According to DFT-HSE06, P on Si's site near the interface of SiO2 on the polar faces of 4H-SiC (2.3 Å into the amorphous SiO2 from interface 2, the C face, (000-1), of 4H-SiC against SiO2, at a site bonded to 1 C + 3 O) (remark: one site in one model; one charge is only metastable; its depth differs with its charge; this method missed its lab check; includes rebonding) has a vertical level above valence band of 4H-SiC (charge 0 to +1) of 0.02 eV, a relaxation energy after the vertical transition (charge 0 to +1) of 4.14 eV and a mass-weighted displacement ΔQ between the charge states (+1/0) of 7.8 amu^½ Å.